First-principles data

Within ωB97M-V/C-PCM//B3LYP-D4, the aqueous cleavage of the In-O bond of In(OH)2(H2O)-OSn(OH)3 (a cluster model of an oxide of In, Ga, Zn or Sn, such as IGZO or ITO) by OH⁻ (3 further explicit waters, etchant at 1 mol/L, hydrolysis) (remark: this method missed its lab check; the change with temperature is unreliable; the metal has fewer neighbors than in many solids, so may react far more easily than its film; the metal may hold too few waters; ωB97M-V's barriers on metals are below measured ones; forms with a further bridge, which can be much lower, were left out) is found to have a per-bond log10 TST rate (rate in s⁻¹) for 1 M etchant at T = 80 °C of 7.4.
Si-H bond cleavage in Si(SiH3)3-H (Si cluster model) by aqueous F⁻ (no additional explicit H2O molecules, 1 mol/L etchant, associative route) was studied in LC-ωPBE-D3(BJ)/SMD//B3LYP-D4 (remark: this method missed its lab check; the vibrations don't confirm a saddle; with so few waters the separated reactants lie too high, so the etchant seems too reactive), where its G(TS1) − G(separated reactants) for Si–F formation at 25 °C equals 16.8 kJ/mol.
Within r²SCAN on r²SCAN+rVV10 geometries, a surface O atom (bonded to Si, and to Si of the adsorbate; 0.3 Å below the adsorbate-free surface's top heavy atom) beside the adsorbed product of the step O-SiHMe(OEt)* + O3 → O-SiMe(OEt)(OOOH)* (earlier: SiHMe(OEt)2 binds at O-H and loses OEt as EtOH) on α-cristobalite SiO2(101) with 4.9 single silanols per nm² (coverage 0.61 per nm²) (remark: the product may have lower forms) is found to have a ground-state q_Bader(O) of -1.63 e and a Q_Bader of O (final state, incl. core-hole charge) of -0.91 e.
A nitrogen–zinc defect pair (N_O–Zn_In) in bixbyite indium oxide (Ia-3, cubic) (charge +2, spin 1, on the In site with 6 O at a mean 2.19 Å, about C1 symmetry, nucleus: O with 1 N at 1.26 Å, 1.26 Å from the atom with the most spin) was studied in r²SCAN on HSE06 geometries, where its electric quadrupole interaction constant eQV_zz/h of O-17 equals -7.48 MHz and its net unpaired spin inside the atomic Voronoi polyhedron equals 0.567 electrons.
The ligand transfer F* + AlCl(CH3)2 → Cl* + AlF(CH3)2, which hands Cl to a top Al atom (originally bonded to 4 F and 2 O) on amorphous AlOF (1.39 nm² cell) was studied in RPBE//r²SCAN+rVV10 (remark: r2SCAN+rVV10 missed its lab check on barriers; a higher saddle may lie on the way; a lower path may exist; a more strongly bound state lies off this path; one site of one small amorphous model; the barrier may be largely the molecule's release from another site; the starting site has a lower form), where its overall barrier including desorption (largest rise from any state to a later one) equals 1.99 eV.
the reaction SiCl2I* → SiClI* + Cl* on Si-terminated Mo5Si3(110) was studied in harmonic transition-state theory on optB88-vdW//rev-vdW-DF2 (remark: the same calculation in rev-vdW-DF2 missed its lab check on barriers; further bonds break past the saddle), where its log10 kf(200 °C) in s⁻¹ equals 11.2, its log10 kf(300 °C) in s⁻¹ equals 11.5, its log10 kf(400 °C) in s⁻¹ equals 11.7 and its log10 of the reverse reaction rate per site in s⁻¹ at unit coverages and 300 °C equals 3.4.
gaseous SnMe(CF3) (name: methyl(trifluoromethyl)tin) was studied in G0W0@ωB97X-D3(BJ)//ωB97X-D3(BJ) (remark: not checked against measurements), where its electron binding energy of occupied level 14, numbered downward from the highest with degenerate levels taken together equals 39.6 eV.
Within HSE06 ΔSCF on r²SCAN+rVV10 geometries, a surface Ga atom (bonded to 4 O; 1.8 Å below the adsorbate-free surface's top heavy atom) beside reacted Si2Cl6 (split into Cl4Si2 (on O) and 2 × Cl (on Ga)) on clean (010) surface of β-Ga2O3 (0.73 nm⁻² coverage) (remark: its lab check passed, but had no case like this; the surface is metastable, as it has a lower form; other products may be lower) is found to have a Ga 2p3/2 BE shift from the substrate signal of 0.93 eV.